epsilon-Ti2N, +1.2% biaxial strain in the (110) plane by r2SCAN => strain normal to the (110) plane -0.610 %
Tl2AsBi (space group I-42d), +1.2% biaxial strain in the (110) plane by r2SCAN => strain normal to the (110) plane -0.979 %
Al2Zr2TeSe (space group P4mm, tetragonal), -1% biaxial strain in the (110) plane by r2SCAN => strain normal to the (110) plane 2.663 %
CrMnPt6 intermetallic (space group P4/mmm, tetragonal), +2% biaxial strain in the (110) plane by r2SCAN => strain normal to the (110) plane -1.571 %
strontium hafnium nickel oxide (Sr2HfNiO6) (space group P4/mmm, tetragonal), -2.25% biaxial strain in the (110) plane by r2SCAN => strain normal to the (110) plane 1.641 %
Pt4CuZn3 intermetallic (space group I4/mmm, tetragonal), -3% biaxial strain in the (110) plane by r2SCAN => strain normal to the (110) plane 3.364 %
Ta6Mo intermetallic (space group I4/mmm, tetragonal), -3% biaxial strain in the (110) plane by r2SCAN => strain normal to the (110) plane 3.384 %
strontium ruthenium oxide (Sr3Ru2O7) (space group I4/mmm, tetragonal), +1% biaxial strain in the (110) plane by r2SCAN => strain normal to the (110) plane -0.812 %
Mg4ZrAg5 intermetallic (space group P4/mmm, tetragonal), +1% biaxial strain in the (110) plane by r2SCAN => strain normal to the (110) plane -0.733 %
alpha-NbPd3, -3% biaxial strain in the (110) plane by r2SCAN => strain normal to the (110) plane 2.936 %
Co2Pt4AuCu intermetallic (space group P4mm, tetragonal), -3% biaxial strain in the (110) plane by PBEsol => strain normal to the (110) plane 3.726 %
FePd4Ni4 intermetallic (space group I4/mmm, tetragonal), -3% biaxial strain in the (110) plane by r2SCAN => strain normal to the (110) plane 3.693 %